First-principles data

When Mg3PdPt12 [P4/mmm] is calculated with r²SCAN (remark: metallic, and in good metals electrons carry most of the heat), the K/G is 2.56, the longitudinal sound velocity is 4.37 km/s, the transverse acoustic velocity is 2.22 km/s, the average sound speed v_avg is 2.49 km/s, the θ_Debye is 299 K and the κph,min is 0.80 W/mK.
We ran r²SCAN+U on FeIn2AlO6 [R3] and found that its K/G is 2.08, its longitudinal sound velocity is 7.02 km/s, its transverse acoustic velocity is 3.80 km/s, its average sound speed v_avg is 4.24 km/s, its θ_Debye is 571 K and its κph,min is 1.7 W/mK.
We ran r²SCAN on SrAg2Al10 [Fmmm] (remark: metallic, and in good metals electrons carry most of the heat) and found that its K/G is 2.25, its longitudinal sound velocity is 5.50 km/s, its transverse acoustic velocity is 2.91 km/s, its average sound speed v_avg is 3.25 km/s, its θ_Debye is 368 K and its κph,min is 0.91 W/mK.
When Y3Zn3Si2 [Cmcm] is calculated with r²SCAN (remark: metallic, and in good metals electrons carry most of the heat), the K/G is 1.52, the longitudinal sound velocity is 5.41 km/s, the transverse acoustic velocity is 3.21 km/s, the average sound speed v_avg is 3.55 km/s, the θ_Debye is 384 K and the κph,min is 0.87 W/mK.
When Cu2Au3Zn3 [P-62m] is calculated with r²SCAN (remark: metallic, and in good metals electrons carry most of the heat), the K/G is 3.14, the longitudinal sound velocity is 3.85 km/s, the transverse acoustic velocity is 1.82 km/s, the average sound speed v_avg is 2.05 km/s, the θ_Debye is 246 K and the κph,min is 0.68 W/mK.
When Sr3ScSn12 [P4/mmm] is calculated with r²SCAN (remark: metallic, and in good metals electrons carry most of the heat), the K/G is 2.02, the longitudinal sound velocity is 3.49 km/s, the transverse acoustic velocity is 1.91 km/s, the average sound speed v_avg is 2.13 km/s, the θ_Debye is 210 K and the κph,min is 0.45 W/mK.
We ran r²SCAN on Mg7Al22O40 [Cm] and found that its K/G is 1.82, its longitudinal sound velocity is 9.88 km/s, its transverse acoustic velocity is 5.57 km/s, its average sound speed v_avg is 6.20 km/s, its θ_Debye is 875 K and its κph,min is 2.6 W/mK.
When C16H20CaO12P2 [P-1] is calculated with r²SCAN+rVV10, the K/G is 2.06, the longitudinal sound velocity is 4.48 km/s, the transverse acoustic velocity is 2.43 km/s, the average sound speed v_avg is 2.71 km/s, the θ_Debye is 381 K and the κph,min is 1.2 W/mK.
We ran r²SCAN on Sc3HfTi2N6 [C2/m] (remark: metallic, and in good metals electrons carry most of the heat) and found that its K/G is 1.32, its longitudinal sound velocity is 8.84 km/s, its transverse acoustic velocity is 5.42 km/s, its average sound speed v_avg is 5.98 km/s, its θ_Debye is 808 K and its κph,min is 2.3 W/mK.
When C22H42Si2 [P-1] is calculated with r²SCAN+rVV10, the K/G is 1.95, the longitudinal sound velocity is 4.03 km/s, the transverse acoustic velocity is 2.22 km/s, the average sound speed v_avg is 2.48 km/s, the θ_Debye is 363 K and the κph,min is 1.1 W/mK.
When HgZnTe2 [Pna21] is calculated with r²SCAN+rVV10, the K/G is 2.60, the longitudinal sound velocity is 3.21 km/s, the transverse acoustic velocity is 1.62 km/s, the average sound speed v_avg is 1.81 km/s, the θ_Debye is 172 K and the κph,min is 0.36 W/mK.
We ran r²SCAN+rVV10 on diphosphorus trisulfide [Pmn21] and found that its K/G is 2.20, its longitudinal sound velocity is 3.72 km/s, its transverse acoustic velocity is 1.98 km/s, its average sound speed v_avg is 2.21 km/s, its θ_Debye is 226 K and its κph,min is 0.50 W/mK.
We ran r²SCAN on Nb2Ir2InBi [I-42d] and found that its K/G is 2.69, its longitudinal sound velocity is 4.61 km/s, its transverse acoustic velocity is 2.30 km/s, its average sound speed v_avg is 2.58 km/s, its θ_Debye is 281 K and its κph,min is 0.69 W/mK.
We ran r²SCAN on Zn3Ga2Al3 [Immm] (remark: metallic, and in good metals electrons carry most of the heat) and found that its K/G is 4.46, its longitudinal sound velocity is 4.39 km/s, its transverse acoustic velocity is 1.83 km/s, its average sound speed v_avg is 2.07 km/s, its θ_Debye is 245 K and its κph,min is 0.71 W/mK.
We ran r²SCAN on Ni2AuZn3 [P4/mmm] (remark: metallic, and in good metals electrons carry most of the heat) and found that its K/G is 3.76, its longitudinal sound velocity is 4.36 km/s, its transverse acoustic velocity is 1.93 km/s, its average sound speed v_avg is 2.18 km/s, its θ_Debye is 276 K and its κph,min is 0.83 W/mK.
We ran r²SCAN on CaNbO4 [P-1] and found that its K/G is 2.53, its longitudinal sound velocity is 6.21 km/s, its transverse acoustic velocity is 3.16 km/s, its average sound speed v_avg is 3.54 km/s, its θ_Debye is 436 K and its κph,min is 1.2 W/mK.